Computed values

Q: What does r2SCAN+rVV10//rev-vdW-DF2 give for Ir(C₂H₄)₂(acac) adsorbed on the Ir(100) surface (acac: acetylacetonate) (remark: the same calculation in rev-vdW-DF2 missed its lab check)?
A: The adsorption energy E_ads (negative = bound) is -4.29 eV and the formation energy (reference phases: Ir(s), CH₄(g), H₂O(g), H₂(g)) is 7.34 eV.

Task: estimate the rev-vdW-DF2 result for HCHO adsorbed on the (111) surface of rhodium precovered with 1.3 hfac per nm² (1.57 nm² cell, hfac: hexafluoroacetylacetonate) (remark: this method missed its lab check on clean surfaces).
Answer: adsorption energy E_ads (negative = bound) -1.21 eV

Q: What does optB88-vdW//rev-vdW-DF2 give for CH₃OH on the Ru(0001) surface at a cod precoverage of 1.3 molecules nm⁻² (1.59 nm² cell, cod: 1,5-cyclooctadiene) (remark: the same calculation in rev-vdW-DF2 missed its lab check on clean surfaces)?
A: The adsorption energy E_ads (negative = bound) is -0.66 eV.

Q: What does HSE06-D3//r2SCAN+rVV10 give for SiH₂Cl₂ on the fully Si–OH terminated Si(111) surface (coverage 0.87 per nm², intact) (remark: not checked against measurements; an idealized termination)?
A: The adsorption energy (negative if bound) is -0.47 eV.